compound; space group; case; method; remark; result
OsAl; #221; Ir substitutional on Os (Ir_Os); r²SCAN; -; "Bader charge of Ir -2.34 e; magnetic moment of Ir 0 μB; relaxation volume -0.2 Å³; shortest Ir-Al distance 2.60 Å; shortest Ir-Os distance 3.00 Å"
H₃PO₄-assisted Si-O hydrolysis step in aqueous etching of SiO₂ (modeled by the SiF₃-OSiF₃ cluster); -; microsolvated by 3 extra waters, 1 mol/L etchant, associative route; r²SCAN-D4/SMD//B3LYP-D4; this method missed its lab check; "Gibbs energy barrier at 25 °C (largest rise from the reactants or any minimum reached first) 29.9 kJ/mol; log10 of the Eyring rate per bond in s⁻¹ (25 °C, 1 mol/L of etchant) 7.5"
HfZrO₄; #7; defect pair of a Ga substitutional on Hf and a C substitutional on O (Ga_Hf–C_O), polar orthorhombic phase, Hf and Zr in alternate (001) planes, charge +3, at a 3-fold site of O, C1 symmetry, local vibrational mode: the 3rd highest of 4; PBEsol at r²SCAN's lattice; "its lab check passed, but had no case like this; the structure may be metastable in r2SCAN"; harmonic wavenumber 893 cm-1
GaAs; -; defect pair of a Si substitutional on Ga and an O substitutional on As (Si_Ga–O_As), charge -1, spin 1/2, about Cs symmetry, nucleus: As with 4 Ga at 2.43 to 2.55 Å, 2.55 Å from the atom with the most spin, mean of 2 alike; DD-PBE0 on HSE06 geometries; this charge is never the stable one; "quadrupole coupling eQVzz/h of ⁷⁵As -28.6 MHz; net spin on the atom (in its Voronoi cell) 0.031 electrons"
non-crystalline InGaZnO₄; -; hydroxyl's H at interstitial H (charge +1); r²SCAN; "such values missed their lab check, which had only other elements; a learned potential made the glass; some sites aren't minima in HSE06; some sites include a lasting rearrangement of the glass"; size of the quadrupole coupling C_Q of ²H (mean over the 12 sites where its O is bonded to 1 In and 2 Zn) 0.241 MHz
V2AlC; P63/mmc; cleavage on the (0001) plane, MAX-phase structure, cut between atomic planes 2.15 Å apart, with V outermost on one side and Al on the other; r²SCAN; r2SCAN probably overstates the clean faces' magnetism; "rigid separation energy (at a rigid opening of 0.15 Å) 0.118 J/m²; rigid separation energy (at a rigid opening of 0.3 Å) 0.416 J/m²; rigid separation energy (at a rigid opening of 0.45 Å) 0.820 J/m²; rigid separation energy (at a rigid opening of 0.6 Å) 1.277 J/m²; rigid separation energy (at a rigid opening of 0.69 Å) 1.562 J/m²; rigid separation energy (at a rigid opening of 0.8 Å) 1.909 J/m²"
SiH2Cl adsorbed on Ru/Si-terminated CsCl-type RuSi(110) precovered with 16.5 Ru per nm²; -; surface cell area 0.97 nm²; optB88-vdW//rev-vdW-DF2; "the same calculation in rev-vdW-DF2 missed its lab check on clean surfaces; the program warned about an electronic state; an adsorbed state may be short-lived"; "formation energy (against SiH4(g), HCl(g) and H2(g)) -2.61 eV; change in adsorption energy from the clean surface (positive if weaker) -0.48 eV"
SiH₂I₂ adsorbed on Ni-terminated δ-Ni₂Si(100) (axes b < a < c) precovered with 2.9 CH₂CHCH₂ per nm²; -; surface cell area 1.05 nm²; optB88-vdW//rev-vdW-DF2; "the same calculation in rev-vdW-DF2 missed its lab check on clean surfaces; the layer rearranges into a higher form than its reference, and a lower one may exist; it may split as it lands"; adsorption energy (negative if bound) -1.38 eV